DFT results

DFT-r2SCAN gives a neutral nickel vacancy defect in cubic Laves phase Ni2Gd a total magnetic moment difference (cell with one vacancy minus perfect cell) of 0.35 Bohr magnetons.

r2SCAN+U predicts that a neutral Te vacancy in LaFeTeO6 (P312) has a total magnetic moment difference (cell with one vacancy minus perfect cell) of 0.00 Bohr magnetons.

r2SCAN+rVV10 gives a neutral copper vacancy defect in SnMgCu2Te4 (I-42m) a total magnetic moment difference (cell with one vacancy minus perfect cell) of 0.00 Bohr magnetons.

DFT-r2SCAN predicts that a neutral bismuth vacancy defect in Mg2BiO4 (C2/m) has a total magnetic moment difference (cell with one vacancy minus perfect cell) of 0.00 Bohr magnetons.

r2SCAN+rVV10 predicts that a neutral zinc vacancy defect in ZnAgCa (C2/m) has a total magnetic moment difference (cell with one vacancy minus perfect cell) of 0.00 Bohr magnetons.

DFT-r2SCAN gives a neutral oxygen vacancy defect in HfBaSi3O9 (P-6c2) a total magnetic moment difference (cell with one vacancy minus perfect cell) of 0.00 Bohr magnetons.

DFT-r2SCAN gives a neutral In vacancy in V2InN (P63/mmc) a total magnetic moment difference (cell with one vacancy minus perfect cell) of 0.00 Bohr magnetons.

DFT-r2SCAN predicts that a neutral zinc vacancy defect in Zn2Au4Y3 (Amm2) has a total magnetic moment difference (cell with one vacancy minus perfect cell) of 0.00 Bohr magnetons.

r2SCAN+rVV10 predicts that a neutral tellurium vacancy defect in MgCu2GeTe4 (I-42m) has a total magnetic moment difference (cell with one vacancy minus perfect cell) of 0.00 Bohr magnetons.

DFT-r2SCAN gives a neutral oxygen vacancy defect in HfSrO3 (Pnma) a total magnetic moment difference (cell with one vacancy minus perfect cell) of 0.00 Bohr magnetons.

r2SCAN+rVV10 predicts that a neutral Cu vacancy in Ag2CuSbTe4 (I-42m) has a total magnetic moment difference (cell with one vacancy minus perfect cell) of 0.00 Bohr magnetons.

r2SCAN+rVV10 gives a neutral copper vacancy defect in Ga2In2CuSb2PTe2 (I-4m2) a total magnetic moment difference (cell with one vacancy minus perfect cell) of 0.00 Bohr magnetons.

r2SCAN+rVV10 predicts that a neutral tellurium vacancy defect in CdTl2GeTe4 (I-42m) has a total magnetic moment difference (cell with one vacancy minus perfect cell) of 0.00 Bohr magnetons.

DFT-r2SCAN predicts that a neutral nitrogen vacancy defect in TcTiN2 (Pmmn) has a total magnetic moment difference (cell with one vacancy minus perfect cell) of 0.00 Bohr magnetons.

DFT-r2SCAN predicts that a neutral N vacancy in AcHf2N3 (P-3m1) has a total magnetic moment difference (cell with one vacancy minus perfect cell) of 0.00 Bohr magnetons.

DFT-r2SCAN predicts that a neutral oxygen vacancy defect in TiFeLaCaO6 (P2_1) has a total magnetic moment difference (cell with one vacancy minus perfect cell) of 1.03 Bohr magnetons.

DFT-r2SCAN gives a neutral nitrogen vacancy defect in Sc6N5 (C2/m) a total magnetic moment difference (cell with one vacancy minus perfect cell) of 0.00 Bohr magnetons.

r2SCAN+rVV10 predicts that a neutral Cd vacancy in CdGaSbTe (R3m) has a total magnetic moment difference (cell with one vacancy minus perfect cell) of 0.00 Bohr magnetons.

r2SCAN+U predicts that a neutral oxygen vacancy defect in GaFeLa2O6 (P2_1/c) has a total magnetic moment difference (cell with one vacancy minus perfect cell) of 0.00 Bohr magnetons.

DFT-r2SCAN predicts that a neutral oxygen vacancy defect in HfCdO3 (R-3) has a total magnetic moment difference (cell with one vacancy minus perfect cell) of 0.00 Bohr magnetons.

DFT-r2SCAN predicts that a neutral O vacancy in Sr2DyRuO6 (P21/c) (remark: 4f moments left out) has a total magnetic moment difference (cell with one vacancy minus perfect cell) of 1.01 Bohr magnetons.

r2SCAN+rVV10 predicts that a neutral tellurium vacancy defect in MgBi2Te4 (R-3m) has a total magnetic moment difference (cell with one vacancy minus perfect cell) of 0.00 Bohr magnetons.

DFT-r2SCAN gives a neutral nitrogen vacancy defect in Hf4PrN6 (Cmcm) (remark: 4f moments left out) a total magnetic moment difference (cell with one vacancy minus perfect cell) of 0.00 Bohr magnetons.

DFT-r2SCAN predicts that a neutral iron vacancy defect in Ir7Fe (Fm-3m) has a total magnetic moment difference (cell with one vacancy minus perfect cell) of 4.53 Bohr magnetons.